First-principles data

| Compound | Space group | Method | Remark | Result |
|---|---|---|---|---|
| GeSeS | P21/c | r²SCAN | - | r2SCAN high-frequency relative permittivity 5.42 |
| Sr₄SiTeSe | I2₁2₁2₁ | r²SCAN | - | atomic volume 32.7 A^3/atom |
| AlGa₂Co | Cmcm | r²SCAN | - | maximum local magnetic moment 0.65 Bohr magnetons; magnetization 0.00 T; absolute value of the spin polarization at E_F 0.00 %; energy of the lowest non-ferromagnetic order relative to the ferromagnetic state -9 meV per magnetic atom |
| Na7AgSi4O12 | P1 | r²SCAN | - | shear modulus 35 GPa; tensile modulus 91 GPa |
| LiZn₂O₃H | Cmc2₁ | HSE06 | - | computed bandgap energy 3.42 eV |
| OsReSi₂P | Pbcn | r²SCAN | - | ΔH_f -0.38 eV atom⁻¹ |
| ordered Sr₀.₂₅Ca₀.₇₅ | Pm3̄m | PBEsol | - | volumetric mass density 2.00 g/cm^3; formation energy with respect to competing phases 13 meV per atom; D(E_F) 1.41 per eV per atom |
| KB₄CN₃ | P6̄m2 | r²SCAN | - | atomic volume 13.4 A^3/atom |
| (101̄0)-oriented rhombohedral AlF₃ surface | - | r²SCAN | - | CO adsorption energy with the functional used in this calculation -0.41 eV; CO bond length after adsorption 1.118 Å |
| Co2GeSi3 | R-3m | r²SCAN | - | volumetric mass density 5.85 g/cm^3; formation energy with respect to competing phases 75 meV per atom; atomization energy per atom 4.83 eV atom⁻¹; D(E_F) 0.34 per eV per atom |
| (101)-oriented K₂SbOF₅ surface | P4nc | r²SCAN+rVV10 | - | surface energy σ 0.20 J/m^2 |
| ordered Co₃Ge₀.₅Si₀.₅ | P3̄m1 | r²SCAN | - | ΔH_f -0.04 eV atom⁻¹ |
| Sn₂Fe₄B | I4/mcm | r²SCAN | - | atomic volume 14.3 A^3/atom |
| (111)-oriented Ni₃MgB surface | Pm3̄m | r²SCAN+rVV10 | - | E_vac − E_F 4.78 eV |
| (100)-oriented Ta₃AgLa₁₂O₂₈ surface | P2/m | r²SCAN | may be polar | surface energy σ 1.16 J/m^2 |
| NiPt2Be3 | P-3m1 | r²SCAN | - | maximum local magnetic moment 0.23 Bohr magnetons; magnetization 0.06 T; absolute value of the spin polarization at E_F 35 %; energy of the lowest non-ferromagnetic order relative to the ferromagnetic state 5 meV per magnetic atom |
| Al₄Cu₃PS₆ | R3 | r²SCAN | - | magnetization M 0.00 μB per atom |
| Ni₅SiO₇ | C2/m | r²SCAN+U, with faces that a learned potential relaxed and DFT didn't | - | E_form of a 5 nm particle from MLFF-relaxed slabs not re-relaxed in DFT -1.545 eV atom⁻¹ |
| GaIrMg₂ | P6₃/mmc | r²SCAN | - | shear modulus 44 GPa; tensile modulus 115 GPa |
| (101̄)-oriented Zn₂₄S₂₃ surface | Pm | LDA | may be polar | surface energy σ 0.75 J/m^2 |
| SnB₃O₆ | Pa3̄ | r²SCAN | - | shear modulus 9 GPa; tensile modulus 20 GPa |
| GaTa₅Si₃ | Pnma | r²SCAN | - | K_0 208 GPa |
| ZnNa₂GeO₄ | I4̄ | r²SCAN | - | volumetric mass density 3.96 g/cm^3; formation energy with respect to competing phases 8 meV per atom; atomization energy per atom 4.24 eV atom⁻¹ |
| CuTiSi | P6̄2m | r²SCAN | - | maximum local magnetic moment 0.60 Bohr magnetons; magnetization 0.00 T; absolute value of the spin polarization at E_F 0.00 %; energy of the lowest non-ferromagnetic order relative to the ferromagnetic state -33 meV per magnetic atom |